Task: estimate the r2SCAN ΔSCF result for a pair made of silicon on the aluminum site and yttrium on the aluminum site in wurtzite aluminum nitride (charge -1, atom: Si with 4 N at 1.80 to 2.26 Å and 1 Al at 2.57 Å, part of the defect) (remark: such values missed their lab check; the frozen core may make Si's shifts 10 to 20% too large).
Answer: Si 2p core-level shift with respect to Si_Al in the +1 charge state -2.71 eV, initial-state term of ΔEB(Si 2p) (reference: Si on the Al site, defect charge +1) -2.21 eV and final-state contribution to the Si 2p core-level shift relative to Si on the Al site in charge state +1 -0.50 eV

Task: estimate the r2SCAN+rVV10 result for t-phase HfO2 (space group P42/nmc) with 3.12 cation% Sr and 6.25 cation% Ta (zero external stress, random alloy modelled by one Hf29Ta2SrO64 SQS) (remark: not checked against measurements; the tetragonal cell is distorted, and is tetragonal only on average).
Answer: orientationally averaged ε∞ 4.80

Task: estimate the hybrid DFT (HSE06) result for interstitial O near the interface of SiO2 on Si(001) (model 3) (0.1 Å into the Si from interface 1, bonded to 2 Si at charge 0, bonded to 2 Si at charge -2) (remark: one site in one model; shallow levels aren't counted).
Answer: stable defect charge state q from VBM to CBM of Si 0.00 e

Q: What does ωB97M-V/C-PCM//B3LYP-D4 give for the aqueous cleavage of the Si-O bond of Si(OH)3-OB(OH)3⁻ (a cluster model of borosilicate glass) by OH⁻ with N(CH3)4⁺ (3 further explicit waters, etchant at 1 mol/L, its parts already together, associative path) (remark: this method missed its lab check)?
A: The effective activation Gibbs energy at 25 °C (maximum rise above the lowest preceding minimum, reactants included) is 58.4 kJ/mol and the log10 of the pseudo-first-order Eyring rate constant per bond in s⁻¹ at 25 °C and 1 mol/L preassociated etchant is 2.6.

Q: What does r2SCAN+rVV10//rev-vdW-DF2 give for CH2OH adsorbed on the Mo(110) surface precovered with 1.7 × 10^14 C6H6/cm² (A = 1.75 nm²) (remark: the same calculation in rev-vdW-DF2 missed its lab check on clean surfaces; the clean surface's cell may differ in width)?
A: The adsorption energy difference from the bare surface (positive if weaker) is 0.08 eV.

Q: What does DFT (r2SCAN) give for Pca21 ZrO2 with N replacing 1.56% of the anions and H replacing 1.56% of the anions (stress: 0, cell: Zr32O62NH, polarization switching: homogeneous, path: via tetragonal) (remark: the same calculation in r2SCAN+rVV10 missed its lab check; real films switch at far lower fields)?
A: The intrinsic coercive field for forward switching, from the steepest slope of the energy path is 9.9 MV/cm and the intrinsic coercive field from the maximum slope of the switching path, backward is 9.5 MV/cm.

Q: What does r2SCAN+rVV10//rev-vdW-DF2 give for the reaction TiCpCl3* → Ti(cyclo[CCHCHCHCH])Cl3* + H* on Al-terminated Al3Ti(110) precovered with 17.1 H per nm² (1.4 nm² cell) (remark: the same calculation in rev-vdW-DF2 missed its lab check on clean surfaces' barriers; the surface itself rearranges; the layer rearranges into a higher form than its reference, and a lower one may exist; the search may have missed a lower arrangement of the layer)?
A: The transition-state energy relative to that on the clean surface, both referenced to the gas phase is 0.03 eV.

Task: estimate the DFT (r2SCAN) result for an O atom (bonded to 4 Zn; 2.88 Å from the defect) at an O vacancy (charge 0; the missing O was bonded to 1 Ga and 3 Zn; nearest metals Zn at 1.4 Å, Zn at 1.8 Å, Zn at 1.8 Å, Ga at 3.2 Å and Zn at 3.2 Å) in a-GaZnO (Ga:Zn = 1:2) (remark: such values missed their lab check; a learned potential made the glass; includes a lasting rearrangement of the glass).
Answer: ¹⁷O quadrupolar coupling constant C_Q -2.79 MHz and EFG tensor asymmetry 0.41

Q: What does r2SCAN ΔSCF give for a pair made of carbon on the oxygen site and the lithium interstitial in beta-gallium oxide (charge -1, on the O site with 4 Ga at 1.87 to 2.07 Å, atom: Li with 3 O at 1.80 to 1.89 Å, 1 C at 2.21 Å and 2 Ga at 2.25 to 2.30 Å, part of the defect) (remark: such values missed their lab check, which had only other elements)?
A: The Li 1s core-level shift with respect to Li_Ga in the -2 charge state is 0.77 eV, the initial-state term of ΔEB(Li 1s) (reference: Li on the Ga site, defect charge -2) is 1.43 eV and the final-state contribution to the Li 1s core-level shift relative to Li on the Ga site in charge state -2 is -0.66 eV.

Task: estimate the B2GP-PLYP-D3(BJ)//ωB97X-D3(BJ) result for gaseous GaCl2(hmds) (name: (bis(trimethylsilyl)amido)dichlorogallium) (remark: not checked against measurements).
Answer: adiabatic IE 8.49 eV, EA (adiabatic) 1.38 eV and vertical electron detachment energy of the anion 2.84 eV

Task: estimate the r2SCAN with half a core hole result for an O atom (neighbours Ga at 1.77 Å (which has 4 O), In at 2.13 Å (4 O), In at 2.14 Å (6 O); 2.95 Å from the defect) at an O vacancy (charge 0; the missing O was bonded to 3 Ga; nearest metals Ga at 1.5 Å, In at 2.2 Å, Ga at 2.8 Å, Ga at 2.9 Å and Ga at 3.4 Å) in amorphous In-Ga oxide (In:Ga = 1:2) (remark: such values missed their lab check; a learned potential made the glass).
Answer: ΔE_onset (O K-edge XAS, relative to the same atom without the defect) -0.31 eV and change in oxygen K-edge X-ray absorption centroid energy from that of the same atom without the defect 0.09 eV

Task: estimate the r2SCAN+rVV10 result for the reaction O-AlEt2* + OH → O-AlEt(CH2CH2)* + H2O (hydrogen abstraction by a radical; following O-H* + AlEt3 → O-AlEt2* + C2H6; the grafted Al is bonded to one O and one OH of the surface) on (101) surface of α-cristobalite SiO2 with 4.9 Q³ silanols per nm² (simulation cell of area 1.63 nm²) (remark: not checked against measurements).
Answer: energy of the separated products relative to the separated reactants -1.01 eV, E(adsorbed products before desorption) − E(separated reactants) -1.49 eV and volatile by-product desorption energy 0.48 eV

Task: estimate the DFT (r2SCAN) result for vanadium on the indium site in indium gallium zinc oxide (space group R3m) (ordered model, q = +1, S = 1/2).
Answer: off-centre shift of vanadium relative to the lattice site 0.06 Å

Q: What does HSE06//r2SCAN+rVV10 give for the reaction I(g) → I(surface) on I-covered Si(100) at 1.7 I atoms/nm², starting from the clean p(2×2) buckled-dimer surface (cell area 1.18 nm²) (remark: r2SCAN+rVV10 missed its lab check on metals)?
A: The mean reaction energy between zero coverage and this coverage is -2.88 eV.

Q: What does ωB97M-V//r2SCAN+rVV10 give for the reaction Al(OiPr)2* + iPrOH(g) → Al(OiPr)3* + H* (on O) at a top Al atom (originally bonded to 3 O) on bare α-Al2O3(0001) (1.37 nm² cell) (remark: not checked against measurements)?
A: The reaction energy of ligand uptake is -3.50 eV.

Q: What does r2SCAN ΔSCF on r2SCAN+rVV10 geometries give for a Cl atom (bonded to Ge of the surface) of the adsorbed product of the step Ge-H* + BCl3 → Ge-Cl* + BHCl2 on hydrogen-passivated Ge(100)-2×1 surface with a single H on every dimer atom (surface concentration Γ = 0.78 nm⁻²) (remark: not checked against measurements; the product may have lower forms)?
A: The EB(Cl 2p3/2) − EB(Cl 2p3/2, Cl bonded to B in BCl3 gas) is -3.78 eV, the Cl 2p3/2 CLS in the initial-state approximation, relative to Cl bonded to B in isolated BCl3 molecules is -1.27 eV and the final-state term of ΔBE(Cl 2p3/2) vs. gas-phase BCl3 (reference Cl bonded to B) is -2.51 eV.

Task: estimate the r2SCAN-D4//ωB97X-D3(BJ) result for the gas-phase dissociative ionization e⁻ + BH(tBu)2 → BH(tBu)⁺ (rearranged) + tBu + 2 e⁻ (remark: not checked against measurements).
Answer: reaction threshold energy from thermochemistry at 0 K 9.28 eV

Task: estimate the r2SCAN+rVV10 result for Mg6 cluster on Ru(0001) (unreacted with the surface) (remark: this method missed its lab check; the program warned about an electronic state).
Answer: heaped or upright minus flat-lying energy difference 1.16 eV

Task: estimate the PBE0-D3(BJ)//ωB97X-D3(BJ) result for the gas-phase reaction of Co(CO)2(NO) with HBr giving the oxidative-addition product CoHBr(CO)2(NO) (remark: the same calculation in ωB97M-V missed its lab check on activation energies; spin-contaminated).
Answer: Δ‡H at 298 K (singlet PES, referenced to separated reactants) -18.2 kJ/mol

Q: What does DFT-PBEsol give for polar Pca2₁ Hf0.75Zr0.25O2 containing Gd on 12.5% of cation sites together with compensating O-site vacancies on 3.12% of O sites (zero external stress, random alloy modelled by one Hf21Zr7Gd4O62 SQS) (remark: not checked against measurements)?
A: The Hill average of the bulk modulus, KH is 201 GPa and the isotropic aggregate shear modulus, (GV + GR)/2 is 86 GPa.

Q: What does ωB97M-V/SMD//B3LYP-D4 give for H3PO4 attack on a Ti(OH)3-OTi(OH)3 cluster representing TiO2 with Ti–O bond rupture in aqueous medium (microsolvated by 4 extra waters, 1 mol/L etchant, metal binds the entering ligand first) (remark: this method missed its lab check; the change with temperature is unreliable; a lower path may exist; the metal has fewer neighbors than in many solids, so may react far more easily than its film; the metal may hold too few waters; ωB97M-V's barriers on metals are below measured ones; forms with a further bridge, which can be much lower, were left out)?
A: The effective activation Gibbs energy at 80 °C (maximum rise above the lowest preceding minimum, reactants included) is 46.7 kJ/mol, the log10 k (Eyring, per bond, k in s⁻¹, 80 °C, 1 M etchant) is 6.0, the effective activation Gibbs energy at 160 °C (maximum rise above the lowest preceding minimum, reactants included) is 47.3 kJ/mol and the log10 k (Eyring, per bond, k in s⁻¹, 160 °C, 1 M etchant) is 7.3.

Q: What does RPBE on rescaled r2SCAN geometries give for bromine trapped by the cobalt vacancy in cobalt monosilicide (space group P213) (Br coordinated by 7 Si and 6 Co, vacancy formation energy included, Br referenced to Br2 gas and removed Co to elemental Co) (remark: not checked against measurements)?
A: The dissolution energy neglecting zero-point vibrations is 7.78 eV and the solution energy including r2SCAN zero-point energy is 7.80 eV.

Q: What does PBEsol on HSE06 geometries give for a pair made of aluminum on the hafnium site and an oxygen vacancy defect in o-hafnium oxide (space group Pca21) (charge 0, spin 1/2, on the O site with 4 Hf at a mean 2.18 Å, about C1 symmetry, nucleus: O with 4 Hf at 2.12 to 2.32 Å, 4.12 Å from the atom with the most spin) (remark: the electron may be partly the host's own)?
A: The isotropic hyperfine parameter a for ¹⁷O is -6.17 MHz, the anisotropic ¹⁷O hyperfine coupling constant b (A∥ = a + 2b) is -2.65 MHz and the ∫(ρ↑ − ρ↓) dV over the atom's Voronoi cell is 0.049 electrons.

Q: What does r2SCAN+rVV10 give for C replacing Si at the CoSi2(111)/graphene-bilayer coincidence interface (Si-terminated CoSi2) (lowest-energy site, 1.10 nm² per solute atom, 3:7 surface-cell supercell match, 10.9° in-plane twist, strain of 0.1% and 0.1% applied to graphene) (remark: an idealized interface, with no sites tried inside the graphene)?
A: The r_min(C–Co) measured from the solute is 1.83 Å, the r_min(C–Si) measured from the solute is 2.02 Å, the Bader charge of the carbon solute is -1.15 e and the site volume of the C solute from Voronoi tessellation is 13.9 Å³.

Q: What does optB88-vdW on rev-vdW-DF2 geometries give for an ordered monolayer of the carboxylic acid C11H5F17O2 (R-COOH → RCOO* + ½ H2, R = 1H,1H,2H,2H-perfluorodecyl) on bare WC(0001), ending in W (2.73 × 10¹⁴ molecules/cm², 1 per cell) (remark: not checked against measurements; a carboxylate has bent over, and binds through its carbon too)?
A: The ΔE_rxn per molecule (vs uncoated surface + gas, negative if favourable) is -2.98 eV.

Task: estimate the rev-vdW-DF2 result for an ordered monolayer of the carboxylic acid C7H6O2 (R-COOH → RCOO* + ½ H2, R = phenyl) on pristine Re(0001) (5.08 × 10¹⁴ molecules/cm², 2 per cell) (remark: this kind of calculation missed its lab check).
Answer: monolayer thickness (top atom of the uncoated surface to top atom of the molecules, excluding H) 7.0 Å

Task: estimate the HSE06 ΔSCF result for a Si atom (bonded to 1 O at 1.76 Å and 3 C at 1.81 Å; 0.0 Å from the defect's centre; 0.6 Å into the 4H-SiC from the interface) at a Si dangling bond (backed by three C) (charge +1; 0.6 Å into the 4H-SiC from the interface) in a stack of SiO2 on 4H-SiC(1-100) (remark: atoms' shifts narrowly missed their lab check; one small model of the interface; the frozen core made Si's shifts 12% too large in test molecules).
Answer: Si 2p BE shift (reference: mean peak position inside defect-free 4H-SiC) 1.71 eV

Q: What does DFT (r2SCAN) give for an O atom (bonded to 3 In and 1 Zn; 3.67 Å from the defect) at an O vacancy (charge +2; the missing O was bonded to 3 In; nearest metals In at 1.8 Å, In at 2.4 Å, In at 2.5 Å, In at 3.2 Å and In at 3.3 Å) in a-InGaZnO (In:Ga:Zn = 10:1:1) (remark: such values missed their lab check; a learned potential made the glass)?
A: The ¹⁷O quadrupolar coupling constant C_Q is 3.60 MHz and the EFG tensor asymmetry is 0.10.

Q: What does HSE06-D3(BJ)//r2SCAN+rVV10 give for the reaction N-W(NtBu)2(NMe2)* + N2H4 → N-W(NtBu)2(NHNH2)* + HNMe2 (co-reactant's ligand exchange; following N-H* + W(NtBu)2(NMe2)2 → N-W(NtBu)2(NMe2)* + HNMe2; the grafted W is bonded to one NH of the surface) on β-Si3N4(0001) slab with 6.0 NH2 and 6.0 NH surface sites per nm² (simulation cell of area 1.50 nm²) (remark: r2SCAN+rVV10 missed its lab check on barriers)?
A: The E(TS) − E(adsorbed reactants) is 1.15 eV, the transition-state energy relative to the separated reactants is 0.66 eV and the activation barrier for the reverse reaction, starting from the adsorbed products is 0.85 eV.

Task: estimate the PW6B95-D3(BJ)//ωB97X-D3(BJ) result for the MoI4···HCOOH precursor complex on the gas-phase protolysis pathway to Mo(HCOO)I3 + HI (triplet electronic state) (remark: not checked against measurements).
Answer: H − H(separated reactants) at 298 K -44.5 kJ/mol

Task: estimate the TASK on r2SCAN geometries result for zinc-doped AlAs (F-43m) with a dopant concentration of 3.4×10²⁰ atoms/cm³ (1.56% of the aluminum replaced) (neutral dopants arranged periodically, fixed undoped r2SCAN cell, without spin-orbit interaction) (remark: not checked against measurements).
Answer: computed undoped host band gap 2.451 eV

Q: What does DLPNO-CCSD(T)/CBS//B3LYP-D4 plus ωB97M-V/SMD solvation give for the Si–H bond-breaking reaction of Si(SiH3)3–H, a cluster model for Si, with F⁻(aq) (no additional explicit waters, 1 M etchant, associative pathway) (remark: this method missed its lab check; the vibrations don't confirm a saddle; with so few waters the separated reactants lie too high, so the etchant seems too reactive)?
A: The Gibbs free energy of the first transition state (Si-F bond formation) relative to the separated reactants at 25 °C is 13.6 kJ/mol.